Computed values

When the 7 non-hydroxyl O atoms (those within 4 Å of the defect) at interstitial H (charge -1; as a hydroxyl; nearest metals Zn at 2.5 Å, Ga at 2.7 Å, In at 2.9 Å, Ga at 3.3 Å and Ga at 3.6 Å) in InGaZnO4 in a low-density amorphous state at 5.24 g/cm³ is calculated with DFT-r2SCAN (remark: not checked against measurements; a learned potential made the glass; metals trap two of the electrons, and in HSE06 such forms are almost never as stable as charge +1; includes a lasting rearrangement of the glass; without the cell's charged background, about 0.2 eV higher per unit of positive charge), the mean initial-state O 1s binding-energy shift (relative to the same atoms without the defect) is -0.06 eV.